- 4H-silicon carbide, complex formed by Si-site As and a C-site vacancy, 4H polytype, charge 0, spin 1/2, on the hexagonal site of Si and the quasi-cubic site of C, about Cs symmetry, nucleus: C with 4 Si at 1.87 to 1.91 Å, 4.8 Å from the atom with the most spin, mean of 2 alike: PBEsol on HSE06 geometries A<sub>iso</sub>(¹³C) 30.0 MHz, dipolar part of the ¹³C hyperfine interaction, (A∥ − A<sub>iso</sub>)/2 3.52 MHz, spin-up minus spin-down electron count in the atom's Voronoi cell 0.040 electrons
- diamond (carbon), O-vacancy complex, charge -2, spin 1, about Cs symmetry, nucleus: C with 4 C at 1.54 to 1.55 Å, 4.42 Å from the atom with the most spin, mean of 2 alike: r2SCAN on HSE06 geometries (remark: in a test radical the isotropic part was over 25% off the all-electron value) A<sub>iso</sub>(¹³C) 15.0 MHz, dipolar part of the ¹³C hyperfine interaction, (A∥ − A<sub>iso</sub>)/2 1.77 MHz